formula  symmetry  method  onset of strong absorption (10 per μm) [eV]  reflectance at 589 nm [%]  refractive index at 589 nm  extinction coefficient at 589 nm  refractive index at 193 nm  extinction coefficient at 193 nm
Ge2SeTe  Cm  LAK  1.494  47.85  5.075  1.421  0.998  2.249